compound & system & theory & remark & result \\
\hline
Co-for-N substitution at one site 2.1 Å below the TiN(100) surface & - & r2SCAN+rVV10 on rescaled rev-vdW-DF2 geometries & the same calculation in rev-vdW-DF2 missed its lab check on pure metals; a lower state may have been missed; a lower magnetic state may have been missed; reference state: a lower magnetic state may have been missed & segregation energy E$_{seg}$ with respect to the same type of site at a depth of 4.3 Å (negative if this site is favoured) -0.14 eV \\
threefold-coordinated C atom (Si_3≡C•) near the interface of SiO$_2$ on polar 4H-SiC faces & 0.8 Å into the 4H-SiC from interface 2, the C face, (000-1), of 4H-SiC against SiO2, total charge +1, reaction: C-H → bare C + H on a nearby anion & HISS & one path at one site in one model; the products have a lower arrangement; the same calculation in HSE06 missed its lab check & energy of the final state relative to the neutral passivated site alone and a hole at the valence edge of 4H-SiC 1.43 eV \\